full-Heusler GeRu$_2$Ti, temperature: 900 by a constant relaxation time in r²SCAN with spin-orbit coupling => Seebeck coefficient without doping at 900 K 73 μV/K